DFT results

Crystal & Symmetry & Method & Result \\
\hline
monoclinic Ce$_2$I$_6$Sc & C2/m, No. 12 & r2SCAN+rVV10 & hole mass (along b) 2.3 m_e; hole mass (at 11° from the normal to the bc plane) 12 m_e; hole mass (at 11° from c) 29 m_e \\
NaAgPbBr4 & Imma & r2SCAN+rVV10 & hole mass (along c) 1.8 m_e; hole mass (along b) 3.0 m_e; hole mass (along a) 5.7 m_e \\
triclinic Br$_8$CsGe$_2$La & P$\bar{1}$, No. 2 & r2SCAN+rVV10 & hole mass (at 16° from [111]) 1.6 m_e; hole mass (at 9° from [01−1]) 2.4 m_e; hole mass (at 28° from the normal to the bc plane) 4.2 m_e \\
monoclinic Cs$_2$OS$_2$Sn & C2/m, No. 12 & r2SCAN+rVV10 & hole mass (along b) 1.0 m_e; hole mass (at 18° from the normal to the ab plane) 6.2 m_e; hole mass (at 18° from a) 14 m_e \\
Gd2Ag2SeS3 & Cm & r2SCAN & hole mass (at 20° from [101]) 0.65 m_e; hole mass (along b) 0.71 m_e; hole mass (at 23° from [10−1]) 0.72 m_e \\
monoclinic CrCm$_2$O$_6$ & C2/c, No. 15 & r2SCAN & hole mass (along b) 3.6 m_e; hole mass (along c) 3.9 m_e \\
rhombohedral O$_2$RaTl$_2$ & R$\bar{3}$m, No. 166 & r2SCAN+rVV10 & hole mass (in the ab plane) 0.80 m_e; hole mass (along c) 0.50 m_e \\
monoclinic K$_2$S$_5$Sn$_2$ & C2/c, No. 15 & r2SCAN+rVV10 & hole mass (at 11° from c) 0.60 m_e; hole mass (at 11° from the normal to the bc plane) 3.7 m_e; hole mass (along b) 5.5 m_e \\
triclinic C$_{12}$H$_{16}$N$_2$OS & P$\bar{1}$, No. 2 & r2SCAN+rVV10 & hole mass (at 13° from [101]) 16 m_e \\
monoclinic InS$_4$Sb & P2/m, No. 10 & r2SCAN+rVV10 & hole mass (along b) 0.33 m_e; hole mass (at 35° from the normal to the ab plane) 2.3 m_e; hole mass (at 35° from a) 4.6 m_e \\
Na2SrIrO4 & I-4m2 & r2SCAN & hole mass (in the ab plane) 5.7 m_e; hole mass (along c) 9.2 m_e \\
orthorhombic BaMg$_2$MnSe$_4$ & Cmcm, No. 63 & r2SCAN+rVV10 & hole mass (along c) 0.63 m_e; hole mass (along a) 4.0 m_e; hole mass (along b) 14 m_e \\
tetragonal Na$_4$NpS$_5$ & I4/m, No. 87 & r2SCAN & hole mass (in the ab plane) 9.1 m_e; hole mass (along c) 13 m_e \\
monoclinic C$_2$H$_2$N$_6$ & P2$_1$/c, No. 14 & r2SCAN+rVV10 & hole mass (at 4° from a) 1.1 m_e; hole mass (at 4° from the normal to the ab plane) 9.0 m_e \\
orthorhombic Mn$_3$O$_8$V$_2$ & Cmce, No. 64 & r2SCAN+U & hole mass (along a) 2.3 m_e; hole mass (along c) 5.2 m_e \\
monoclinic Ag$_2$F$_8$GeSr & P2/m, No. 10 & r2SCAN & hole mass (along b) 6.3 m_e; hole mass (at 3° from c) 16 m_e \\